1. Cu(BF4)F (P21/c, No. 14): derived from displacements and Berry phases for the dielectric response (r2SCAN+U+rVV10) lowest polar phonon frequency 83 cm-1
2. Ruddlesden-Popper Ca2MnO4 (I41/acd, No. 142): derived from displacements and Berry phases for the dielectric response (r2SCAN+U) lowest polar phonon frequency 131 cm-1
3. Mn2TiO6 (C2/m, No. 12): derived from displacements and Berry phases for the dielectric response (r2SCAN+U) lowest polar phonon frequency 144 cm-1
4. CuTiO3 (Cc): derived from displacements and Berry phases for the dielectric response (r2SCAN+U) lowest polar phonon frequency 147 cm-1
5. Ba3NiO4 (R-3, No. 148): derived from displacements and Berry phases for the dielectric response (r2SCAN+U) lowest polar phonon frequency 69 cm-1
6. Cu3Nb2O8 (P-1, No. 2): derived from displacements and Berry phases for the dielectric response (r2SCAN+U) lowest polar phonon frequency 106 cm-1
7. Na6Cu3Ti2GeO12 (P-1, No. 2): derived from displacements and Berry phases for the dielectric response (r2SCAN+U) lowest polar phonon frequency 105 cm-1
8. columbite-type NiV2O6 (Pbcn, No. 60): derived from displacements and Berry phases for the dielectric response (r2SCAN+U) lowest polar phonon frequency 121 cm-1
9. Ba4NiO5 (P4/nmm): derived from displacements and Berry phases for the dielectric response (r2SCAN) lowest polar phonon frequency 31 cm-1
10. CrTaO4 (P2/c, No. 13): derived from displacements and Berry phases for the dielectric response (r2SCAN+U) lowest polar phonon frequency 192 cm-1
11. FeNbO4 (C2/m, No. 12): derived from displacements and Berry phases for the dielectric response (r2SCAN+U) lowest polar phonon frequency 159 cm-1
12. Zr11VO24 (P1): derived from displacements and Berry phases for the dielectric response (r2SCAN+U) lowest polar phonon frequency 160 cm-1
13. AlCr2V3O12 (C2/m, No. 12): derived from displacements and Berry phases for the dielectric response (r2SCAN+U) lowest polar phonon frequency 137 cm-1